Computed values

Q: What does r2SCAN ΔSCF on r2SCAN+rVV10 geometries give for a surface Hf atom (bonded to 6 O, and to N of the adsorbate; 1.8 Å below the adsorbate-free surface's top heavy atom) beside intact adsorbed 1,2,4-triazole on (1̄11)-oriented monoclinic HfO₂ after surface hydroxylation (2.3 × 10¹⁴ terminal and 2.3 × 10¹⁴ bridging OH groups/cm²) (coverage 0.76 per nm²) (remark: its lab check passed, but had no case like this; less sure for a transition metal in a compound)?
A: The Hf 4f7/2 CLS relative to the substrate component is 0.11 eV, the initial-state contribution to the Hf 4f7/2 core-level shift relative to the substrate peak is 0.06 eV and the Hf 4f7/2 final-state shift vs. the substrate line is 0.05 eV.